Calculated properties

Compound, Space group, Functional, Remark, Energy of mixing from SnGe and SnSi in the Cm structure [meV/atom]
ordered Sn0.5Si0.1Ge0.4, Cm, AM05, doubtful: it includes the strain energy of another functional's geometry, 3.842
ordered Sn0.5Si0.3Ge0.2, Cm, mBEEF, doubtful: it includes the strain energy of another functional's geometry, 9.690